| crystal | space group | case | method | remark | result |
|---|---|---|---|---|---|
| AuTa14S2 | R-3 | tellurium incorporated on the sulfur sublattice (TeS), substituted fraction x = 1/4 | r²SCAN+SOC | doubtful: it includes the strain energy of another functional's geometry | energy of substitution 3.5 eV |
| ordered Hf2.5Zr0.5C2N | P3m1 | sulfur incorporated on the carbon sublattice (SC) (site 1 of 4), substituted fraction x = 1/16 | r²SCAN | - | density of electronic states g(E) within roughly 0.4 eV on either side of the Fermi level 0.187 states/eV per atom |
| CrB-type MnB(001) slab | - | film thickness 17.6 Å | r²SCAN+rVV10 | - | density of electronic states g(E) within roughly 0.2 eV on either side of the Fermi level 0.337 states/eV per atom; spin polarization around the Fermi energy 2.30 %; maximum atom-resolved spin moment 3.099 μ_B |
| ScHf4N5 | R-3m | neutral Hf vacancy (site 1 of 2), 30-atom cell | HSE06 | - | density of electronic states g(E) within roughly 0.4 eV on either side of the Fermi level 0.192 states/eV per atom |
| NiCo3Fe3(110) slab | I4mm | film thickness 8.7 Å | r²SCAN | - | density of electronic states g(E) within roughly 0.2 eV on either side of the Fermi level 0.737 states/eV per atom; spin polarization around the Fermi energy -66.24 %; maximum atom-resolved spin moment 3.203 μ_B |
| Ni3Co3Nb5Ti | Imm2 | - | PBEsol | - | density of electronic states g(E) within roughly 0.4 eV on either side of the Fermi level 1.016 states/eV per atom |
| CoTa2Ti2 | I4/mmm | neutral antisite titanium on the tantalum sublattice (TiTa), 25 atoms per supercell | SOGGA | - | density of electronic states g(E) within roughly 0.4 eV on either side of the Fermi level 1.184 states/eV per atom; spin polarization around the Fermi energy -1.40 %; maximum atom-resolved spin moment 0.383 μ_B |
| AgCeAs2(100) slab | P4/nmm | film thickness 6.1 Å | LDA | - | calculated bandgap energy 0.0 eV |
| CrCu2S4 | - | neutral copper vacancy (VCu) in a sheet, 28 atoms per supercell | PBEsol | - | z_max − z_min of the atomic positions 3.217 angstrom; average outward movement of the atoms coordinating the defect site -0.169 angstrom; maximum change in position of a host atom 0.747 angstrom |
| Cs2CuAuCl2Br4 | I4/mmm | - | PBEsol | - | hole effective mass (harmonic mean over directions) 0.271 m0; GH 7.91 GPa; VRH-averaged elastic modulus E 20.41 GPa; elastic tensor component C11 30.21 GPa; elastic tensor component C12 17.87 GPa |
| CuNi2Hf(100) slab | I4/mmm | film thickness 3.8 Å | PBEsol | - | specific surface energy 2.3 J/m2 |
| Sc3Zr | Pmmn | - | r²SCAN | - | length of lattice vector a 5.134 angstrom; unit-cell edge length b 6.602 angstrom; c-axis length 5.729 angstrom; crystallographic density Dx 3.867 g/cm^3; avg. NN distance rNN 3.186 angstrom; average distance between Zr and its 12 nearest neighbours 3.249 angstrom |
| Ga2Ni2LaMg(11-20) slab | P-3m1 | film thickness 6.3 Å | vdW-DF-C09 | - | density of electronic states g(E) within roughly 0.2 eV on either side of the Fermi level 0.836 states/eV per atom |
| Mg3Y3IrZn2 | P-62m | (10-10) surface, 12.3 Å film | optB88-vdW | doubtful: it includes the strain energy of another functional's geometry | specific surface energy 1.1 J/m2 |
| NbHf3CN2(010) slab | Imm2 | film thickness 11.3 Å | HSE06 | doubtful: it includes the strain energy of another functional's geometry | specific surface energy 1.6 J/m2 |
| UNa4O5 | I4/m | neutral oxygen vacancy (VO) (5-fold site), 40 atoms per supercell | PBEsol | - | maximum change in position of a host atom 0.273 angstrom |
| VK2Br6(001) slab | C2/m | film thickness 11.8 Å | HSE06 | - | specific surface energy 0.1 J/m2 |
| β-TeO3(10-10) slab | - | film thickness 7.2 Å | PBEsol | - | specific surface energy 1.3 J/m2 |
| Ga4Au3IrLa2 | P-4m2 | neutral gallium vacancy (VGa) (site 1 of 3), 30 atoms per supercell | HSE06 | - | density of electronic states g(E) within roughly 0.4 eV on either side of the Fermi level 0.460 states/eV per atom |
| SnTiZr(100) slab | I4/mmm | film thickness 7.9 Å | PBEsol | doubtful | magnetic moment per atom 0.3 μB/atom |
| Mo2RhNi | Pmmm | (110) surface, 11.0 Å film | vdW-DF-cx | - | density of electronic states g(E) within roughly 0.2 eV on either side of the Fermi level 1.059 states/eV per atom |
| Sc3PdO | Cmcm | - | SevenNet-l3i5 (machine-learned potential) | - | volume 17 Å³ per atom |
| AgPtY | Cmcm | - | rev-vdW-DF2 | doubtful: it includes the strain energy of another functional's geometry | formation energy from the elements -0.8 eV per atom |
| Zr5P2S4 | R-3m | neutral Zr vacancy (site 3 of 3), 33-atom cell | HSE06+D3(BJ) | - | density of electronic states g(E) within roughly 0.4 eV on either side of the Fermi level 0.375 states/eV per atom |
| KAg2SbSe4 | I-42m | (100) surface, 14.0 Å film | PBEsol | doubtful: the cells may differ in a second way, such as a distortion that only some of them made, so their differences needn't come from the stated change | calculated minimum direct band gap 0.369 eV |
| Sr3BaO3 | R3m | - | evGW@r²SCAN | - | calculated bandgap energy 0.9 eV |
| CaMg5Ga2 | Immm | Ge substituting for Ga, 1 in 6 | MS-B86bl | - | density of electronic states g(E) within roughly 0.4 eV on either side of the Fermi level 0.366 states/eV per atom |
| Ga3BN2P2 | P3m1 | neutral gallium vacancy (VGa) (site 2 of 3), supercell size: 32 atoms, reference: pure elements | LDA | doubtful: it includes the strain energy of another functional's geometry | energy of formation 1.0 eV |
| BiCu2O4 | C2/c | antimony incorporated on the bismuth sublattice (SbBi), substituted fraction x = 1/4 | PBEsol | doubtful: it relaxed to a cell whose proportions differ from the given one's by over 8% | energy of substitution 0.0 eV |
| In5N2P2Sb | I-4m2 | - | PET-OMAD-S (machine-learned potential) | - | min. optical phonon freq. at Γ (imag. as negative) 35.54 cm^-1 |
| Co3PdNi4 | Pmm2 | - | r²SCAN | - | density of electronic states g(E) within roughly 0.4 eV on either side of the Fermi level 0.994 states/eV per atom; spin polarization around the Fermi energy -72.76 %; maximum atom-resolved spin moment 2.037 μ_B |
| Zn3Cu2Hf3 | P-62m | silver incorporated on the copper sublattice (AgCu), substituted fraction x = 1/6 | OFR2 | doubtful: it includes the strain energy of another functional's geometry | energy of substitution 0.8 eV |